{"compound": "magnesium-doped GaAlAs2 (P-4m2) containing 6.8×10²⁰ cm⁻³ of substitutional Mg_Ga (6.25% of that sublattice)", "system": "ordered alloy, periodically repeated neutral dopants, lattice constants fixed at the undoped r2SCAN values, no SOC", "method": "LAK on r²SCAN geometries", "remark": "not checked against measurements", "E_VBM − E_F of the pure host at equal hole concentration with a homogeneous compensating background charge [eV]": 0.185}
{"compound": "A-lanthanum(III) oxide", "system": "Zr incorporated on the La sublattice, charge 0, spin 1/2, about Cs symmetry, nucleus: Zr with 5 O at 2.06 to 2.17 Å, part of the defect and with the most spin", "method": "DD-PBE0 on HSE06 geometries", "remark": "hardly checked against measurements for such a metal; this charge is never the stable one; the orbital term is left out, and may be large; the isotropic part lacks core polarization", "⁹¹Zr dipolar hyperfine term T (A∥ = a_iso + 2T) [MHz]": -6.98}
{"compound": "H_O in a-InWO (In:W = 14:1)", "system": "averaged over sites", "method": "HSE06", "remark": "a learned potential made the glass; not checked against measurements; leaves out levels buried in the valence band, so may be too shallow; some of its traps are shallow in r2SCAN, and may ionise in a larger cell", "E_d − E_C (filled KS defect level), q = -1 [eV]": -0.56}
{"compound": "VN (vanadium mononitride)", "space_group": "P-6m2, no. 187", "system": "Hf incorporated on the vanadium sublattice", "method": "optB86b-vdW on r²SCAN geometries", "remark": "not checked against measurements", "defect formation energy of dissolved Hf, chemical potentials fixed by bulk Hf and bulk V [eV]": 0.94}